Calculated properties

formula	case	method	remark	result
aminated (001) surface of monoclinic HfO2 with 3.8 bridging NH2 and 3.8 bridging OH groups per nm²	N atom (bonded to 2 H and C, and to Hf of the surface; donating an H bond to O) of intact adsorbed aniline, 0.95 nm⁻² coverage	PBEsol ΔSCF on r2SCAN+rVV10 geometries	its lab check passed, but had no case like this; the surface is metastable, as it has a lower form	N 1s XPS peak position on a binding-energy scale zeroed at the adsorbate-free surface's vacuum level and calibrated with one measured line 404.40 eV
dried amorphous SiO2, with strained, exposed Si and 1.4 free OH per nm²	N atom (bonded to C and N) of intact adsorbed 1,2,4-triazole, coverage 0.69 per nm²	HSE06 ΔSCF on r2SCAN+rVV10 geometries	its lab check passed, but had no case like this; one small patch, and a learned potential made the glass; the surface is metastable, as it has a lower form; less sure, as electrons probably drifted into a level that the hole pulls down	N 1s XPS peak position on a binding-energy scale zeroed at the adsorbate-free surface's vacuum level and calibrated with one measured line 407.37 eV
bare β-Si3N4(0001)	surface N atom (bonded to 3 Si; level with the surface's top heavy atom; one of 3 alike)	HSE06 ΔSCF on r2SCAN+rVV10 geometries	its lab check passed, but had no case like this; the surface is metastable, as it has a lower form	vacuum-referenced N 1s core-level binding energy calibrated against one experimental peak 404.22 eV; ΔEB(N 1s) relative to the substrate line 1.56 eV
bare α-Al2O3 (0001) substrate	N atom (in C2H6N; bonded to 2 C, and to Al of the surface) of the adsorbed product of the step SiMe2(NMe2)2 → SiMe2(NMe2)* + NMe2*, 0.73 nm⁻² coverage	PBEsol ΔSCF on r2SCAN+rVV10 geometries	its lab check passed, but had no case like this; the product may have lower forms	N 1s XPS peak position on a binding-energy scale zeroed at the adsorbate-free surface's vacuum level and calibrated with one measured line 401.88 eV
H/Ru(0001) (1 ML, fcc hollow)	N atom (bonded to O, and to 3 Ru of the surface) of intact adsorbed NO, 0.99 nm⁻² coverage	PBEsol ΔSCF on r2SCAN+rVV10 geometries	a bond of the surface opens	N 1s BE (vs. EF, one-point calibration to experiment) 400.16 eV